{"compound": "cubic Pt(111) on top of rhombohedral RbLaO2(0001)", "method": "r2SCAN+rVV10", "remark": "this method failed a lab check: work of separation", "work of separation [J/m²]": 0.647}
{"compound": "tetragonal ZnAl2Se4(100) on cubic ZnSe(100)", "method": "r2SCAN+rVV10 with HSE06 band edges", "valence offset (film less substrate) [eV]": -0.445, "conduction offset (film less substrate) [eV]": 0.442}
{"compound": "cubic CaF2(111) on top of cubic GaP(111)B, lattice match 2", "method": "r2SCAN+rVV10", "work of separation [J/m²]": 0.530, "shortest distance across [Å]": 1.91, "interface dipole [eV]": -0.674}
{"compound": "tetragonal In2S3(001) on top of tetragonal BaSrTi2O6(110) [perovskite (100)]", "method": "r2SCAN+rVV10", "work of separation [J/m²]": 0.962, "shortest distance across [Å]": 2.24, "interface dipole [eV]": 0.628}
{"compound": "orthorhombic Sb2S3(100) on top of monoclinic Cu2SiSe3(010)", "method": "r2SCAN+rVV10", "work of separation [J/m²]": 0.307, "shortest distance across [Å]": 2.24, "interface dipole [eV]": -0.823}
{"compound": "NaCl-type barium oxide", "method": "r2SCAN meta-GGA", "density [g/cm³]": 5.98, "energy above competing phases [meV/atom]": -511, "cohesive energy [eV/atom]": 5.20, "lab value": "density = 5.992 g/cm³, cohesive energy = 984 kJ/mol, or 5.1 eV per atom (heats of formation)"}
{"compound": "cubic Co2FeAl(100) on top of tetragonal PaAs2(001)", "method": "r2SCAN+rVV10", "work of separation [J/m²]": 4.40, "shortest distance across [Å]": 2.38, "contact potential [eV]": -0.387}
{"compound": "cubic SrTl(110) on top of rhombohedral BaTiO3(11-20)", "method": "r2SCAN+rVV10", "shortest distance across [Å]": 2.46, "interface dipole [eV]": -0.424}